DFT results

[r2SCAN+rVV10] α-cristobalite SiO2(101) with 4.9 single silanols per nm², band of the rock of CH3 bonded to Si (the highest in wavenumber of 3 such; 2 modes per cell) at the reacting site after the step O-H* + SiMe3(OEt) → O-SiMe2(OEt)* + CH4, 1.6 nm² cell (remark: the product may have lower forms): contrib. of named motion to band = 64 %
[r2SCAN+rVV10] Si(100)-(2×1), with one H on each dimer atom, band of the rock of CH3 bonded to N (mixed with the antisymmetric deformation of CH3 bonded to N; the highest in wavenumber of 3 such; one mode per cell) at the reacting site after the step Si-H* + Mo(NtBu)2(NMe2)2 → Si-Mo(NtBu)2(NMe2)* + HNMe2, 1.2 nm² cell (remark: the product may have lower forms): contrib. of named motion to band = 63 %
[r2SCAN+rVV10] Mo(110) with no preadsorbed species, band of the rock of CH3 bonded to Al (mixed with the rock of CH3 bonded to Al and Mo; the higher in wavenumber of 2 such; one mode per cell) at the reacting site after the step AlMe3 → AlMe2* + Me*, slab model with a cell area of 1.1 nm² (remark: the product may have lower forms): contrib. of named motion to band = 70 %
[r2SCAN+rVV10] bare β-Si3N4(0001), band of the rock of CH3 bonded to C (mixed with the rock of CH3 bonded to N; rock of CH2 bonded to C and N; the 2nd highest in wavenumber of 3 such; 3 modes per cell) at the reacting site after the step Hf(NEtMe)4 → Hf(NEtMe)3* + NEtMe*, 1.5 nm² cell (remark: the product may have lower forms): contrib. of named motion to band = 36 %
[r2SCAN+rVV10] uncovered InAs(110), band of the torsion of CH3 bonded to N (mixed with the In-N stretch of N bonded to two C and In; skeletal bend at N bonded to two C and In; one mode per cell) at the reacting site after the step SiMe3(NMe2) → SiMe3* + NMe2*, slab model with a cell area of 1.6 nm² (remark: the product may have lower forms): contrib. of named motion to band = 26 %
[r2SCAN+rVV10] clean Si0.5Ge0.5(001)-2×1, band of the wag of SiH2 bonded to two Si (mixed with the twist of SiH2 bonded to two Si; rock of SiH3 bonded to Si; one mode per cell) at the reacting site after the step Si2H6(g) → Si2H5* + H* (at the two atoms of one dimer (bare Si and bare Si)), 2.5 nm² cell (remark: the product may have lower forms): contrib. of named motion to band = 52 %
[r2SCAN+rVV10] amorphous Al2O3 with 7.2 OH per nm², band of the bend of OH bonded to Al (mixed with the Al-O stretch of O bonded to two Al and Hf; one mode per cell) at the reacting site after the step O-H* + HfCl4 → O-HfCl3* + HCl, 1.1 nm² cell (remark: one small patch, and a learned potential made the glass; other bonds also changed, which the equation doesn't show; the product may have lower forms): contrib. of named motion to band = 30 %
[r2SCAN+rVV10] hydroxylated m-HfO2(-111) (2.3 terminal OH and 2.3 μ-OH per nm²), band of the rock of CH3 bonded to Si (the highest in wavenumber of 3 such; 3 modes per cell) at the reacting site after the step O-H* + SiMe3Cl → O-SiMe3* + HCl, slab model with a cell area of 1.3 nm² (remark: the product may have lower forms): contrib. of named motion to band = 80 %